Simulation summary

| crystal | space group | case | functional | remark | atomic p spin population ρp (PAW sphere) [electrons] |
|---|---|---|---|---|---|
| monoclinic ZrO₂ | - | nearest-neighbor F_O–Ca_Zr pair, charge 0, spin 1/2, on the O site with 3 Zr at a mean 2.09 Å, about C1 symmetry, nucleus: O with 2 Zr at 2.06 to 2.14 Å, 1 O at 2.13 Å and 1 Ca at 2.36 Å, with the most spin | DFT-HSE06 | this charge is never the stable one | 0.518 |
| c-In₂O₃ | - | nearest-neighbor Oᵢ–Hf_In pair, charge 0, spin 1/2, on the In site with 6 O at a mean 2.19 Å, about C1 symmetry, nucleus: O with 1 Hf at 2.01 Å, 1 O at 2.09 Å and 1 In at 2.10 Å, part of the defect and with the most spin | DFT-HSE06 | this charge is never the stable one | 0.492 |
| HfZrO4 | Pc | Mg on Hf's site next to a vacancy of O, polar orthorhombic phase, Hf and Zr in alternate (001) planes, charge +1, spin 1/2, on the O site with 2 Hf and 1 Zr at a mean 2.11 Å, about C1 symmetry, nucleus: O with 1 Mg at 2.06 Å, 2 Zr at 2.10 to 2.23 Å and 1 Hf at 2.21 Å, 2.84 Å from the atom with the most spin | DFT-HSE06 | this charge is never the stable one | 0.018 |
| α-quartz SiO2 | P3221 | Ge on Si's site next to interstitial Cu, charge 0, spin 1/2, about C1 symmetry, nucleus: O with 1 Si at 1.60 Å and 1 Ge at 1.76 Å, 3.75 Å from the atom with the most spin | DFT-HSE06 | this charge is never the stable one | 0.015 |
| corundum (Al₂O₃) | - | nearest-neighbor Mg_Al–Mg_Al pair, charge +1, spin 3/2, about C1 symmetry, nucleus: O with 4 Al at 1.87 to 2.14 Å, 2.46 Å from the atom with the most spin | DFT-HSE06 | the ground state is unsure | 0.191 |
| GaN | - | nearest-neighbor Cd_Ga–Cd_Ga pair, charge +1, spin 3/2, about C1 symmetry, nucleus: N with 2 Ga at 1.90 to 1.91 Å and 2 Cd at 2.14 to 2.17 Å, with the most spin | DFT-HSE06 | - | 0.391 |
| AlN | - | nearest-neighbor Li_Al–Ge_Al pair, charge 0, spin 1/2, about Cs symmetry, nucleus: N with 4 Al at 1.89 to 1.90 Å, 2.88 Å from the atom with the most spin | DFT-HSE06 | - | 0.032 |
| c-BN | - | point defect Co_B, charge +1, spin 1/2, about Cs symmetry, nucleus: N with 3 B at 1.52 to 1.56 Å and 1 Co at 1.74 Å, 1.74 Å from the atom with the most spin | DFT-HSE06 | - | 0.080 |